{"formula": "ZrMo3", "sg": "P4/mmm", "xc": "r2SCAN", "reflectance (λ = 450 nm) [%]": 56, "reflectance (λ = 550 nm) [%]": 56, "reflectance (λ = 633 nm) [%]": 64, "reflectance (λ = 650 nm) [%]": 64}
{"formula": "Sr2Mg15In2", "sg": "R-3m, #166", "xc": "r2SCAN", "reflectance (λ = 450 nm) [%]": 81, "reflectance (λ = 550 nm) [%]": 81, "reflectance (λ = 633 nm) [%]": 80, "reflectance (λ = 650 nm) [%]": 80}
{"formula": "CaPd6Au2", "sg": "P42/mnm", "xc": "r2SCAN", "reflectance (λ = 450 nm) [%]": 50, "reflectance (λ = 550 nm) [%]": 55, "reflectance (λ = 633 nm) [%]": 58, "reflectance (λ = 650 nm) [%]": 58}
{"formula": "La3Al4Ge2", "sg": "C2/m, #12", "xc": "r2SCAN", "reflectance (λ = 450 nm) [%]": 45, "reflectance (λ = 550 nm) [%]": 46, "reflectance (λ = 633 nm) [%]": 52, "reflectance (λ = 650 nm) [%]": 53}